Compound & Case & Theory & Remark & Mean bond length of Cl bound to 1 cation (at the polarization's negative face) [Å] & Mean Bader charge of Cl bound to 1 cation (at the polarization's negative face) [e] & Average bond length of 2-fold coordinated O at the negative polar surface [Å] & Mean Bader charge q$_B$ of oxygen with 2 cation neighbours at the negatively polarised face [e] & Average bond length of 4-fold coordinated O at the negative polar surface [Å] & Mean Bader charge q$_B$ of oxygen with 4 cation neighbours at the negatively polarised face [e] \\
\hline
vacuum-separated Hf$_{0.5}$Zr$_{0.5}$O$_2$ (001) slab containing 6 cation planes and constructed from the non-centrosymmetric orthorhombic structure (space group Pca2_1) & polar axis: c, cation order: alternating Hf/Zr planes, HCl uptake per face: 1 per 26 Å² cell, face labels: by as-cut polarization & r²SCAN+rVV10 & not checked against measurements; the film left that phase as it relaxed, and what it became depends on the search & 2.47 & -0.65 & 1.94 & -1.18 & 2.20 & -1.37 \\